DFT results

[GGA-PBEsol] Au2CuSn3 (P-3m1), +1% uniaxial strain along [1-100]: average strain perpendicular to the loading direction = -0.374 %